Simulation summary

PBEsol predicts that a Ga_Si center in 2H-Si (25% Ga) (remark: doubtful) has an avg. dopant–NN distance (4 neighbors) of 2.450 Å and an atomic volume change ΔΩ/Ω0 of 4.051 %.